Formula & Symmetry & Case & Method & Remark & Result \\
\hline
hydroxylated wurtzite ZnO(0001) with a bridging OH density of 5.6 × 10¹⁴ cm⁻² & - & O atom (bonded to C, and to Zn of the surface; accepting an H bond from O; one of 2 alike) of intact adsorbed CO2, surface coverage 0.92 nm⁻² & r2SCAN+rVV10 & the slab has an unscreened polarization field; a bond of the surface opens & interatomic distance between bonded O and C atoms 1.28 angstrom; interatomic distance of the O-Zn bond (adsorbate to substrate) 2.01 angstrom; H···acceptor distance of the hydrogen bond accepted from O 2.10 angstrom; height above the topmost non-hydrogen atom of the adsorbate-free surface 0.6 angstrom \\
BaF2(111) & - & reaction Ba* + 2 F* + 2 SiCl4(g) → Ba vacancy + BaCl2(g) + 2 SiFCl3(g) at a top Ba atom (originally bonded to 7 F), 1.48 nm² cell & r2SCAN+rVV10 & this method missed its lab check on which materials etch & overall reaction energy per removed atom 4.42 eV \\
Nb4N3 & I4/mmm & Fe migration by the interstitial mechanism & r²SCAN & - & Bader charge on Fe in the most stable configuration -1.16 e; Fe magnetic moment in the lowest-energy configuration 0 μB; defect-induced volume change upon relaxation, lowest-energy state 11.1 Å³; shortest Fe–Nb interatomic distance in the most stable configuration 2.20 angstrom \\
Sc at the Σ5 symmetric tilt GB in bcc Mo with boundary plane (310) and tilt axis [001] & - & occupying Mo lattice sites, 3.19 solutes per nm² & LAK + Landauer transport & the same calculation in r2SCAN missed its lab check on pure metals' clean boundaries; may not be converged & increase in resistance-area product over the clean boundary 0.352 fΩ m²; RA 1.06 fΩ m²; electron reflection coefficient R (mean) 55.5 %; areal Landauer conductance 0.5262 ×10¹⁵ S/m² \\